Computed values

compound  case  method  remark  q_Bader(TS) summed over the atoms from the gas [e]  net Bader charge on the atoms originating from the gas, with the products adsorbed [e]
amorphous SiO2 with a surface OH density of 4.1 nm⁻²  etch step (*O)3Si(OH) + H2O(g) → (*O)2Si(OH)2 + *OH (H2O breaking the Si-O back bond, with a neighbouring group of the surface as the proton's relay), at the Si that starts bonded to O at 1.59, O at 1.62, O at 1.64 and O at 1.65 Å, whose 1.65 Å bond breaks, 1.45 nm² cell  r2SCAN+rVV10  one patch of a glass that a learned potential made; one site of one small amorphous model; the surface is metastable, as it has a lower form; charges from the smooth valence density  -0.09  -0.09